| compound | space group | method | hole mass (along a) [m_e] | hole mass (along b) [m_e] | hole mass (normal to the ab plane) [m_e] |
|---|---|---|---|---|---|
| Ca2CeCl8 | C2/m | r2SCAN+rVV10 | 2.7 | 3.4 | 20 |